* 2H-CuFeO2 [P6_3/mmc, No. 194]: derived from harmonic phonons (r²SCAN+U, with PBE+U's Born charges) harmonic CV per unit volume at 298 K from r2SCAN with a Hubbard U correction 2.86 MJ/(m³·K)
* WO2I2 [I4/mmm]: HSE06 with spin-orbit coupling theoretical E_gap 0.0 eV